- SiBr adsorbed on Si-terminated C49-TiSi2(021) (axes a < c < b): rev-vdW-DF2 q_ads (Bader) -0.28 e, ΔΦ (after minus before adsorption) at one adsorbate per 1.36 nm² 0.04 eV, highest harmonic vibrational frequency of the adsorbate 417 1/cm
- InMe3 adsorbed on TiN(111), with a full layer of NH in the places of the next N, coverage 1.08 per nm², intact: r2SCAN+rVV10 (remark: an idealized termination) adsorbate net charge from Bader analysis -0.06 e, ΔWF on adsorption 0.98 eV
- MeSH adsorbed on Si0.5Ge0.5(100)-(2×1), with one H on each dimer atom, coverage 0.82 per nm², intact: r2SCAN+rVV10 (remark: one random arrangement of the alloy) adsorbate net charge from Bader analysis -0.02 e, ΔE_vac on adsorption 0.32 eV
- SiH4/Rh(111) with 1.3 acac nm⁻² preadsorbed, 1.57 nm² cell, acac: acetylacetonate: rev-vdW-DF2 (remark: it may split as it lands) q_ads (Bader) 0.01 e, adsorption-induced work function shift Δφ 0.07 eV, highest harmonic vibrational frequency of the adsorbate 2195 1/cm
- AlH(CH3O)/Al3Ta(110) (Al-terminated): rev-vdW-DF2 q_ads (Bader) -0.29 e, ΔΦ (after minus before adsorption) at one adsorbate per 1.4 nm² -0.22 eV, highest harmonic vibrational frequency of the adsorbate 3023 1/cm
- fluorinated α-Al2O3(0001) (15.3 bridging F/nm²) with adsorbed O2, molecular adsorption, coverage 0.73 nm⁻²: r2SCAN+rVV10 adsorbate net charge from Bader analysis 0.00 e, ΔE_vac on adsorption 0.00 eV, absolute Hirshfeld spin moment of the adsorbate 1.99 Bohr magnetons
- Ru(Me-amd)2(CO)2 adsorbed on Ru(0001) precovered with 12.6 Si per nm², 1.59 nm² cell, Me-amd: N,N'-dimethylacetamidinate: rev-vdW-DF2 (remark: the surface itself rearranges; an adsorbed state may be short-lived; the layer has a lower arrangement that the search missed; the search may have missed a lower arrangement of the layer) q_ads (Bader) -0.01 e, adsorption-induced work function shift Δφ -0.55 eV, highest harmonic vibrational frequency of the adsorbate 3055 1/cm
- Ru(C2H5)Cl3/RuAl(100) (Al-terminated): rev-vdW-DF2 q_ads (Bader) -2.41 e, ΔΦ (after minus before adsorption) at one adsorbate per 1.07 nm² 0.48 eV, highest harmonic vibrational frequency of the adsorbate 3040 1/cm
- atomic Sc adsorbed on Al/Sc-terminated Al3Sc(111) precovered with 10.3 N per nm², supercell area of 1.16 nm²: rev-vdW-DF2 (remark: the surface itself rearranges; may include a further rebuilding of the surface) q_ads (Bader) 1.67 e, adsorption-induced work function shift Δφ -1.30 eV, highest harmonic vibrational frequency of the adsorbate 387 1/cm
- AsH3 adsorbed on bare Co(0001), coverage 1.19 per nm², intact: r2SCAN+rVV10 (remark: at best metastable, as a reacted form is lower in r2SCAN+rVV10) adsorbate net charge from Bader analysis 0.11 e, ΔWF on adsorption -0.78 eV, absolute Hirshfeld spin moment of the adsorbate 0.07 Bohr magnetons
- adsorbed CH3C(N)NC(CH2)CH2 on Cu(111): rev-vdW-DF2 q_ads (Bader) -0.95 e, ΔΦ (after minus before adsorption) at one adsorbate per 0.9 nm² -0.47 eV, highest harmonic vibrational frequency of the adsorbate 3078 1/cm
- NiCp2 adsorbed on bare Si(100), with buckled dimers (p(2×2)), molecular adsorption, coverage 0.85 nm⁻²: r2SCAN+rVV10 (remark: partly dissociated, with a bond stretched by over 18%) adsorbate net charge from Bader analysis -0.69 e, ΔE_vac on adsorption -0.85 eV, absolute Hirshfeld spin moment of the adsorbate 0.02 Bohr magnetons
- atomic H adsorbed on bare θ-TaN(0001), ending in Ta, adsorbate density 1.12 nm^-2: r2SCAN+rVV10 (remark: the surface is metastable, as it has a lower form) adsorbate net charge from Bader analysis -0.67 e, ΔWF on adsorption -0.02 eV, absolute Hirshfeld spin moment of the adsorbate 0.00 Bohr magnetons
- H2O2 adsorbed on AlN(0001), with NH2 on three in four of the top Al atoms and NH3 on the rest, coverage 1.00 per nm², intact: r2SCAN+rVV10 (remark: the slab has an unscreened polarization field) adsorbate net charge from Bader analysis -0.07 e, ΔE_vac on adsorption 0.50 eV
- adsorbed AlBr2 on W(110): rev-vdW-DF2 (remark: a bond is so stretched that an adsorbate may be little more than its pieces; some starts fell apart, so it may be short-lived) q_ads (Bader) -0.03 e, ΔΦ (after minus before adsorption) at one adsorbate per 1.14 nm² 0.11 eV, highest harmonic vibrational frequency of the adsorbate 467 1/cm
- Sn(NMe2)4 adsorbed on a free monolayer of MoS2, with one top S in 16 missing, molecular adsorption, coverage 0.72 nm⁻²: r2SCAN+rVV10 adsorbate net charge from Bader analysis 0.05 e, ΔE_vac on adsorption -0.47 eV